Computed values

gaseous CH3CHNC(CH3)NC(CH2)CH3
functional: PBE0-D3(BJ)
permanent electric dipole moment: 1.24 D
HOMO eigenvalue: -6.37 eV
calculated HOMO-LUMO gap (E_LUMO − E_HOMO): 5.40 eV
zero-point vibrational energy: 469.9 kJ mol⁻¹
standard-state entropy at 298 K: 425 J/(mol K)

gaseous TiCl(OH)3, name: chlorotrihydroxotitanium
functional: ωB97M-V without VV10//ωB97X-D3(BJ)
total dipole moment: 3.59 D

gaseous AlCl3(AsH3), name: (arsine)trichloroaluminium
functional: ωB97M-V without VV10//ωB97X-D3(BJ)
total dipole moment: 5.25 D

gaseous Zn(SH)2, name: bis(sulfanyl)zinc
functional: ωB97M-V without VV10//ωB97X-D3(BJ)
total dipole moment: 0.86 D

gaseous Co(SiH2Cl)Cl
functional: ωB97X-D3(BJ)
permanent dipole moment: 3.21 D

gaseous AlClI, name: chloroiodoaluminium
functional: ωB97M-V without VV10//ωB97X-D3(BJ)
total dipole moment: 1.48 D

isolated neutral K–In atom pair, μ < 0 if In is δ−, lowest-energy electronic solution found
functional: scalar-relativistic r2SCAN
μ(R = 2 Å): -7.05 D
μ(R = 2.2 Å): -7.08 D
μ(R = 2.4 Å): -7.26 D
μ(R = 2.6 Å): -7.61 D
μ(R = 2.8 Å): -5.24 D
μ(R = 3 Å): -5.90 D

an isolated pair of neutral Zn and As atoms, lowest electronic state found, positive if the As end is positive
functional: scalar-relativistic r2SCAN
μ(R = 1.2 Å): -0.64 D
μ(R = 1.3 Å): -1.07 D
μ(R = 1.4 Å): -1.46 D
μ(R = 1.5 Å): -1.80 D
μ(R = 1.6 Å): -2.11 D
μ(R = 1.8 Å): -2.61 D

gaseous POF3, name: phosphoryl fluoride
functional: ωB97M-V without VV10//ωB97X-D3(BJ)
total dipole moment: 1.88 D

gaseous Ta(OMe)4, name: tetramethoxotantalum
functional: ωB97M-V without VV10//ωB97X-D3(BJ)
total dipole moment: 1.50 D

gaseous Ru(allyl)Br(CO), name: (allyl)bromo(carbonyl)ruthenium
functional: ωB97M-V without VV10//ωB97X-D3(BJ)
total dipole moment: 4.56 D

gaseous GeCl3(NEt2), name: trichloro(diethylamino)germane
functional: ωB97M-V without VV10//ωB97X-D3(BJ)
total dipole moment: 2.94 D

gaseous CrCl4
functional: PBE0-D3(BJ)
permanent dipole moment: 0.00 D
HOMO energy, E_HOMO: -8.91 eV
calculated frontier orbital energy gap: 4.27 eV
ZPVE: 15.1 kJ mol⁻¹
S° at T = 298 K: 360 J/(mol K)
strongest infrared absorption peak, harmonic wavenumber: 500 1/cm

gaseous Ru(CO)5, name: pentacarbonylruthenium
functional: ωB97M-V without VV10//ωB97X-D3(BJ)
total dipole moment: 0.00 D

gaseous Ni(NH3), name: amminenickel
functional: ωB97M-V without VV10//ωB97X-D3(BJ)
remark: a ground state's spin is unsure; spin-contaminated
total dipole moment: 4.43 D

gaseous LuF, name: lutetium monofluoride
functional: ωB97M-V without VV10//ωB97X-D3(BJ)
total dipole moment: 2.26 D

gaseous SiCl3CH3
functional: PBE0-D3(BJ)
permanent electric dipole moment: 1.97 D
HOMO eigenvalue: -9.18 eV
calculated HOMO-LUMO gap (E_LUMO − E_HOMO): 8.76 eV
zero-point vibrational energy: 111.7 kJ mol⁻¹
standard-state entropy at 298 K: 350 J/(mol K)

gaseous PH2(OiPr), name: isopropoxyphosphine
functional: ωB97M-V without VV10//ωB97X-D3(BJ)
total dipole moment: 1.95 D

gaseous RuCl2(OH), name: dichloro(hydroxo)ruthenium
functional: ωB97M-V without VV10//ωB97X-D3(BJ)
remark: a ground state's spin is unsure
total dipole moment: 2.00 D

gaseous Co(CO)2(NO)(py), py: pyridine
functional: PBE0-D3(BJ)
permanent dipole moment: 6.50 D
HOMO energy, E_HOMO: -5.79 eV
calculated frontier orbital energy gap: 3.96 eV
ZPVE: 301.4 kJ mol⁻¹
S° at T = 298 K: 481 J/(mol K)
strongest infrared absorption peak, harmonic wavenumber: 2087 1/cm

gaseous HfI
functional: PBE0-D3(BJ)
remark: spin-orbit coupling is treated only roughly
permanent dipole moment: 1.34 D
HOMO energy, E_HOMO: -5.18 eV
calculated frontier orbital energy gap: 2.86 eV
ZPVE: 1.1 kJ mol⁻¹
S° at T = 298 K: 277 J/(mol K)
strongest infrared absorption peak, harmonic wavenumber: 188 1/cm

gaseous YCp2(SiH3)
functional: PBE0-D3(BJ)
permanent dipole moment: 4.68 D
HOMO energy, E_HOMO: -5.84 eV
calculated frontier orbital energy gap: 4.16 eV
ZPVE: 500.0 kJ mol⁻¹
S° at T = 298 K: 503 J/(mol K)
strongest infrared absorption peak, harmonic wavenumber: 802 1/cm

gaseous SnH2(NH2), name: amidodihydridotin
functional: ωB97M-V without VV10//ωB97X-D3(BJ)
total dipole moment: 1.31 D

isolated neutral Ag–Lu atom pair, μ < 0 if Lu is δ−, lowest-energy electronic solution found
functional: scalar-relativistic r2SCAN
μ(R = 0.4 Å): 0.66 D
μ(R = 0.45 Å): -0.72 D
μ(R = 0.5 Å): 1.59 D
μ(R = 0.6 Å): 4.20 D
μ(R = 0.7 Å): -0.04 D
μ(R = 0.8 Å): 4.42 D